Calculated properties

LAK ΔSCF on r2SCAN geometries run on amorphous oxide with a metal composition of In:Ga:Zn = 1:4:1, metal with a share of the trapped electrons at interstitial H (charge -1; with two electrons trapped on metals) (remark: not checked against measurements; a learned potential made the glass; some sites may ionize in a larger cell; some sites aren't minima in HSE06; most sites include a lasting rearrangement of the glass; most sites are probably less stable than at charge +1) finished: 1-sigma scatter of the In 3d core-electron binding energy shift (ΔCEBE) across 33 sites where the atom concerned is indium = 0.27 eV